solid Ta(dmamp)2(NtBu)Cl, crystalline molecular solid, P21/c symmetry, primitive-cell Z = 4 | rev-vdW-DF2 | mean Ta–Cl bond distance: 2.440 Å | mean Ta–N bond distance: 2.274 Å | mean Ta–O bond distance: 1.961 Å | intermolecular d_min(C···H): 2.68 Å | shortest H···H contact between neighboring molecules: 2.20 Å | intermolecular d_min(O···H): 2.68 Å